Ti-doped Σ9 (114)[11̄0] symmetric tilt grain boundary in bcc Mo, substitutional at the most open Mo site, one solute per 0.84 nm²
functional: DFT (r2SCAN)
remark: this method missed its lab check
E_seg vs. substitutional solute in bulk Mo (E_seg < 0: segregation favored): -0.26 eV